formula & symmetry & case & method & remark & surface energy γ [J m⁻²] & measured \\
\hline
As1 Si1 Ta1(100) & P4/nmm, #129 & 5.2 Å thick film & PET-OMat-S (machine-learned potential) & - & 1.91 & - \\
α-quartz SiO$_2$(10$\bar{1}$0) & P3$_1$21, #152 & 11.6 Å thick film & r2SCAN meta-GGA & - & 2.72 & surface energy 1.03 J/m² (quartz, single crystal, (10-10) face, fracture surface energy) \\
orthorhombic Bi$_2$Se$_3$(001) & Pnma, #62 & 17.1 Å thick film & vdW-DF2 & doubtful: it includes the strain energy of another functional's geometry & 0.31 & - \\
Cu1 Li1 O1(100) & I4/mmm, #139 & 8.5 Å thick film & PBE+D3 & doubtful: it includes the strain energy of another functional's geometry & 2.59 & - \\
rock-salt AgCl(110) & - & 9.6 Å thick film & PET-OMAD-S (machine-learned potential) & - & 0.40 & - \\
Ag1 Cu1(110) & P4/nmm, #129 & 5.9 Å thick film & EAM (force field) & - & 1.19 & - \\
O4 V1 W1(010) & Cmmm, #65 & 6.9 Å thick film & PET-OMat-S (machine-learned potential) & - & 0.79 & - \\
Ge1 Ir1 Pt1 Si1(100) & Pmn2$_1$, #31 & 3.6 Å thick film & optB88-vdW & doubtful: it includes the strain energy of another functional's geometry & 1.19 & - \\
Ni2SiGe & Pmc21 & (010) surface, 5.7 Å film & MACE-MPA-0 (machine-learned potential) & - & 1.85 & - \\
Al1 Ga3 N3 P1(010) & Cm, #8 & 8.3 Å thick film & rev-vdW-DF2 & doubtful: it includes the strain energy of another functional's geometry & 0.97 & - \\
2H-Au(0001) & - & 12.0 Å thick film & PET-OMat-S (machine-learned potential) & - & 0.61 & Au (Fm-3m): mean surface energy 1.39 J/m² (at melting point) \\
Co1 Fe2 Ni2(110) & I4/mmm, #139 & 7.0 Å thick film & EAM (force field) & - & 1.79 & - \\
NaCl-type MgSe(001) & - & 13.6 Å thick film & DFT (PBEsol) & - & 0.41 & - \\
Al1 As1 Ga1 N1(11$\bar{2}$0) & P3m1, #156 & 3.6 Å thick film & optB88-vdW & - & 0.27 & - \\
In5P4As & I-4m2 & (100) surface, 6.4 Å film & DFT (PBE) & - & 0.59 & - \\
Fe1 Pt1(11$\bar{2}$0) & R$\bar{3}$m, #166 & 5.4 Å thick film & SevenNet-l3i5 (machine-learned potential) & - & 2.05 & - \\
Br1 O2 Pb1 Sb1(100) & I4mm, #107 & 7.9 Å thick film & RPBE & - & 0.24 & - \\
C4 Mo1 Si3(11$\bar{2}$0) & P3m1, #156 & 7.7 Å thick film & PET-MAD-S 1.6 (machine-learned potential) & - & 2.49 & - \\
D023 ZrAl3 & I4/mmm & (100) surface, 6.0 Å film & DFT (PBEsol) & - & 1.88 & - \\
F1 Lu1 O1(0001) & R$\bar{3}$m, #166 & 6.2 Å thick film & DFT-LDA & - & 1.28 & - \\
In1 Se4 Ta4 Te4(001) & F$\bar{4}$3m, #216 & 5.6 Å thick film & PET-OMat-S (machine-learned potential) & - & 0.22 & - \\
Si3CGe2 & Imm2 & (100) surface, 7.3 Å film & DFT (PBE) & - & 0.98 & - \\
B1 HfN(001) & - & 11.2 Å thick film & BLYP & doubtful: it includes the strain energy of another functional's geometry & 1.08 & - \\
Cd1 Hg1 S3 Zn1(010) & Cm, #8 & 8.1 Å thick film & PET-OMat-S (machine-learned potential) & - & 0.27 & - \\